Task: estimate the r2SCAN molecular dynamics result for one impact of a neutral 25 eV Ar atom on single-silanol α-cristobalite SiO2(101) (4.9 nm⁻²) dosed with 2.5 nm⁻² HF (normally incident, aimed 1.30 Å from O at depth 1.1 Å and 0.26 Å from Si at depth 2.1 Å, substrate temperature 0 K, depths relative to the highest substrate atom, negative above it) (remark: one trajectory, not a mean).
Answer: E_kin of the slab at 1.2 fs 0.00 eV, E_kin of the slab at 7.1 fs 0.00 eV, E_kin of the slab at 13 fs 0.01 eV, E_kin of the slab at 18.9 fs 0.04 eV, E_kin of the slab at 24.9 fs 0.11 eV and E_kin of the slab at 30.9 fs 0.52 eV

Q: What does RPBE on rescaled PBEsol geometries give for the (501) surface of W (Im-3m) (unreconstructed, vicinal to (100)) (remark: not checked against measurements)?
A: The surface energy per unit area is 3.70 J m-2.
In the lab, W (Im-3m) shows a mean surface energy of 2.9 J/m² (crystal-vapor).

Q: What does r2SCAN+rVV10 on rescaled PBEsol geometries give for the Si solute atom at the (111) surface of cubic Al (Fm-3m) (unreconstructed stepped (332) slab, type-B close-packed step edge with a triangular microfacet, terraces 13.1 Å across, 8.5 Å of step per Si impurity, with Si on an outermost-layer Al site at the centre of the terrace taken as zero) (remark: not checked against measurements; sensitive to the k-mesh)?
A: The site energy for substitution of a step-edge Al atom is -0.09 eV, the substitutional site energy at a surface-layer Al position at the step bottom is 0.12 eV, the site energy as a step-attached adatom (extra Al atom referenced to the bulk) is -0.34 eV and the site energy of the solute adsorbed on the terrace, with a bulk reservoir for the extra aluminum atom is 0.35 eV.

Q: What does one-shot HSE06 on r2SCAN+rVV10 orbitals and geometries give for a Pca2_1 ZrO2 (011) slab in vacuum (8 cation layers) (polar axis ∥ c, O→N substitution on the (+) face and H⁺ added on the (−) face, 1 each per cell (38 Å²)) (remark: not checked against measurements; the bare film is only metastable)?
A: The energy change relative to the clean slab per surface charge pair added, with NH3 uptake and H2O release (negative if favourable) is 0.517 eV.

Task: estimate the r2SCAN+rVV10 result for the reaction PH3(g) → PH2* + H* (dissociative adsorption; PH2 goes to the Ga atom and H to the Sb atom) at two bonded surface atoms (bare Ga and bare Sb) on clean GaAs(110) (1.35 nm² cell) (remark: this method missed its lab check on barriers).
Answer: energy barrier measured from the adsorbed state 1.47 eV, energy of the transition state above the separated reactants 0.66 eV and energy barrier of the reverse step 0.58 eV

Task: estimate the PBE0-D3(BJ)//ωB97X-D3(BJ) result for the gas-phase dissociation Co(CO)2(NO)(thf) → Co(CO)(NO)(thf) + CO (thf: tetrahydrofuran) (remark: not checked against measurements).
Answer: BDE at 0 K 1.17 eV

Task: estimate the r²SCAN result for nickel at the Σ5 (001) twist grain boundary in face-centered cubic copper (most stable site, solute coverage of 1 atom per 0.64 nm²).
Answer: distance between the nickel solute and its closest copper neighbor 2.46 Å, Bader charge on the Ni solute atom -0.08 e and Voronoi polyhedral volume of the Ni solute atom 11.3 Å3

Q: What does HSE06 give for the aluminum-phosphorus pair (Al_Ge–P_Ge) in α-quartz GeO2 (charge +1, spin 1/2, about C1 symmetry, nucleus: Ge with 4 O at 1.72 to 1.75 Å, 3.48 Å from the atom with the most spin) (remark: HSE06, which gave the structure, may spread the hole too far; the isotropic part lacks core polarization)?
A: The ⁷³Ge hyperfine principal value A1 (ordered by increasing magnitude) is 1.17 MHz, the ⁷³Ge A-tensor principal component (second largest in magnitude) is 1.33 MHz and the germanium-73 hyperfine interaction along the principal axis of strongest coupling is 1.37 MHz.

Task: estimate the RPBE on rescaled rev-vdW-DF2 geometries result for diffusion of subsurface H toward the Pt(111) surface (2.1 H atoms/nm², from the lowest-energy site at a depth of 2.15–4.3 Å to the lowest-energy site within 2.15 Å below the surface) (remark: not checked against measurements; not the effective barrier, as the route passes a lower minimum that would trap the atom).
Answer: saddle-point energy relative to the initial site, ZPE not included 0.04 eV

Task: estimate the harmonic transition-state theory on rev-vdW-DF2 result for decomposition of adsorbed cyclic CCH2CHCHCHCHCH2CH into adsorbed cyclic CCCH2CHCHCHCHCH2 plus adsorbed H on θ-CuAl2(101) with Al/Cu termination (remark: this method missed its lab check on barriers; the surface itself rearranges).
Answer: log10 of the forward rate constant in s⁻¹ at 200 °C 0.9, log10 of the forward rate constant in s⁻¹ at 300 °C 3.4 and log10 of the forward rate constant in s⁻¹ at 400 °C 5.1

Q: What does HSE06 on r2SCAN geometries give for a Zn atom (with a share of the trapped electrons; neighbours O at 2.02, 2.03 and 2.05 Å; nearest metal Zn at 2.43 Å; 2.4 Å from the defect) at an O vacancy (charge 0; the missing O was bonded to 1 Ga and 3 Zn; nearest metals Zn at 1.5 Å, Ga at 2.2 Å, Zn at 2.4 Å, Zn at 2.6 Å and Ga at 3.1 Å) in amorphous In-Ga-Zn oxide (In:Ga:Zn = 1:3:6) (remark: such values missed their lab check; a learned potential made the glass; it may ionize in a larger cell)?
A: The C_Q (e²qQ/h) of ⁶⁷Zn is 16.6 MHz and the η (EFG) is 0.84.

Task: estimate the PBEsol on HSE06 geometries result for cobalt at an interstitial site (Co_i) in Ge-I (measured lattice parameter, q = +1, total spin 1, roughly tetrahedral (Td)).
Answer: summed spin population Σρ(Co) 1.49 electrons and summed spin population Σρ(Ge) 0.51 electrons

Task: estimate the HSE06+D3(BJ)//r2SCAN+rVV10 result for ZnO(10-10)-supported Sb_6 (clean surface, wurtzite phase) (adsorbed without reacting with the surface) (remark: the same calculation in r2SCAN+rVV10 missed its lab check; a larger cell may hold a lower, longer shape; the flat form isn't level).
Answer: E(heaped or upright) − E(flat-lying) 0.01 eV

Q: What does r²SCAN give for an In atom (with a share of the trapped electrons; neighbours O at 2.17, 2.20 and 2.36 Å; nearest metal Zn at 2.91 Å; 2.06 Å from the defect) at an O vacancy holding one H (charge -1; as H on metal; the missing O was bonded to 2 In and 2 Zn; nearest metals Zn at 1.7 Å, Zn at 2.0 Å, In at 2.1 Å, In at 2.1 Å and In at 3.1 Å) in amorphous oxide with a metal composition of In:Ga:Zn = 1:1:2 (remark: such values missed their lab check, which had only other elements; a learned potential made the glass; it may ionize in a larger cell; metals trap two of the electrons, and in HSE06 such forms are almost never as stable as charge +1)?
A: The ¹¹⁵In NMR quadrupolar coupling parameter C_Q is -324 MHz and the η (EFG) is 0.49.

Task: estimate the r2SCAN+rVV10 result for Mg_4 on O-terminated TiN(111), O filling every site of the next N layer (most stable 3D or vertical isomer) (remark: an idealized termination).
Answer: r_min(Mg-Mg) within the cluster 2.90 Å, shortest bond length to surface O 2.01 Å, Q_Bader of the cluster 3.73 e, μ_spin(cluster), Hirshfeld 0.0 μ_B and adhesion energy of the cluster to the support, without cluster relaxation energy (positive = attractive) 7.61 eV

Task: estimate the HSE06 result for the lanthanum-phosphorus pair (La_Hf–P_Si) in tetragonal HfSiO4 (I4_1/amd) (lowest-energy structure taken separately for each charge) (remark: the supercell may bias an open shell's anisotropy; not checked against measurements).
Answer: variation in defect formation energy with Fermi level at the top of the valence band, charge state +1, isotropic volume change of -1.5% 323 meV, variation in defect formation energy with Fermi level at the top of the valence band, charge state +1, isotropic volume change of +1.5% -320 meV, E_form(ε_biax = -2%) − E_form(ε_biax = 0), (001) plane, q = +1, EF = EV 628 meV, E_form(ε_biax = +2%) − E_form(ε_biax = 0), (001) plane, q = +1, EF = EV -617 meV, ΔE_form (-1% strain, uniaxial stress ∥ [100], q = +1, EF at VBM, most stable orientation) 127 meV and ΔE_form (+1% strain, uniaxial stress ∥ [100], q = +1, EF at VBM, most stable orientation) -167 meV

Q: What does HSE06 ΔSCF on r2SCAN+rVV10 geometries give for a C atom (bonded to 3 H and Si; one of 3 alike) of intact adsorbed SiHMe3 on clean β-Si3N4(0001) surface (adsorption density 0.67 nm⁻²) (remark: its lab check passed, but had no case like this; the surface is metastable, as it has a lower form; at best metastable, as a reacted form is lower)?
A: The binding energy Eb of the carbon 1s level with respect to the vacuum level of the surface without adsorbates (calibrated to one measured line) is 290.13 eV.

Task: estimate the HISS result for interstitial O near the a-Al2O3/a-InGa3Zn2O8 interface (0.8 Å into the amorphous InGa3Zn2O8 from interface 1, bonded to 1 O + 1 Zn at charge +1, bonded to 1 Al + 1 Ga + 1 Zn at charge -2, Fermi level at the VBM of amorphous InGa3Zn2O8, against O2 molecules) (remark: one site in one model; not checked against measurements).
Answer: ΔEf, charge state +1 -1.32 eV and ΔEf, charge state 0 1.02 eV

Q: What does r2SCAN+rVV10 give for antipolar orthorhombic (Pbca) HfO2 with S on 1.56% of the anion sites (Hf32O63S supercell, zero stress) (remark: not checked against measurements)?
A: The energy relative to the polar o-phase (Pca2_1) is -21.5 meV per formula unit.

Q: What does LDA on r2SCAN+rVV10 geometries give for a free-standing (001) film of 6 cation layers cut from polar orthorhombic (Pca21) HfO2 (polar axis c, 1×2 cell, with 2 × (OH⁻ added on the positive face and H⁺ added on the negative face), doped with 2 N for O and 1 O vacancy per 52 Å² cell, dopants in the middle layers) (remark: not checked against measurements; the doped film is only metastable; includes a rearrangement of a face; sensitive to the arrangement of H; its sign can depend on which middle layer the dopants took)?
A: The change in vacuum-level offset upon doping (positive-polarization face minus negative-polarization face) is -0.30 eV.

Task: estimate the HISS + one-dimensional multiphonon theory with HSE06 coupling result for the germanium-vacancy pair (Ge_Al–V_N) in wurtzite AlN (P6_3mc) (total magnetic moment 1 μB for q = -1 and 0 μB for q = -2, metastable configuration at q = -1) (remark: one charge is never the lowest (negative U); other routes probably dominate; depends on where the coupling is taken; such values missed their lab check badly, and real capture can be far faster).
Answer: electron capture cross-section σn at 300 K via direct multiphonon emission, defect charge q = -1 before capture 8.6e-22 cm²

Q: What does HSE06 give for Ga on As's site near the interface of Al2O3 on cation-terminated In0.5Ga0.5As(001) (2.6 Å into the In0.5Ga0.5As from interface 1, the upper cation-terminated (001) face of In0.5Ga0.5As against Al2O3, at a site bonded to 2 Ga + 2 In) (remark: one site in one model; includes a wider rearrangement of the stack; not converged with the cell's size; its depth differs with its charge; this method missed its lab check)?
A: The Et − Ev (+2/0), In0.5Ga0.5As is 0.26 eV, the Ec − E(+2/0), In0.5Ga0.5As is 0.26 eV, the E(+2/0) − EV, with EV of amorphous Al2O3 is 2.64 eV and the trap depth below the conduction band of amorphous Al2O3, +2/0 transition is 2.80 eV.

Q: What does LAK on r2SCAN geometries give for an O atom (bonded to 3 Ga; 2.79 Å from the defect) (the lower in coupling of 2 such) at an O vacancy holding one H (charge +1; as H on metal; the missing O was bonded to 3 Ga; nearest metals Ga at 1.9 Å, Ga at 2.2 Å, Ga at 2.2 Å, Ga at 3.2 Å and Ga at 3.4 Å) in glassy Ga2O3 (remark: such values missed their lab check; a learned potential made the glass)?
A: The ¹⁷O quadrupolar coupling constant C_Q is 4.36 MHz.

Task: estimate the LDA on r2SCAN+rVV10 geometries result for a slab model of the monoclinic Hf0.5Zr0.5O2 (001) surface (P21/c, free-standing, 6 cation layers) (Hf and Zr in alternate planes, 2×1 cell, bare, doped with 1 La for Hf and 1 interstitial H per 53 Å² cell, dopants in the second cation layer at the face with the lower vacuum level before doping) (remark: not checked against measurements; includes a move of the H to the surface).
Answer: energy of solution of hexagonal La2O3 with uptake of H2O and formation of monoclinic HfO2 -0.180 eV per La and change in the vacuum-level step ΔE_vac due to doping (high-E_vac minus low-E_vac surface, labeled before doping) 0.28 eV